First-principles data

| compound | symmetry | case | functional | remark | mean electron mass [m_e] |
|---|---|---|---|---|---|
| BiTaO4 | P2/c | - | r2SCAN meta-GGA | doubtful | 1.60 |
| C2H7N3S2 | P-1 | at 1 GPa | HSE06+D3(BJ) | - | 1.56 |
| C4H6Cl10Si4 | P-1 | - | GLLB-SC | - | 1.07 |
| In2Si2O7 | P2_1/m | - | r2SCAN meta-GGA | - | 0.35 |